formula & symmetry & functional & remark & barrier to splitting adsorbed H2 by a learned potential, which relaxed the structures [eV] & transition-state energy for splitting H2 by a learned potential, which relaxed the structures [eV] & energy of H2's fragments side by side by a learned potential, which relaxed the structures [eV] \\
\hline
Co4Ge3Sb6Se3(02-21) slab & R-3 & PET-MAD, on structures that it relaxed and DFT didn't & on (02−21), next to Co & 0.14 & -0.31 & -0.33 \\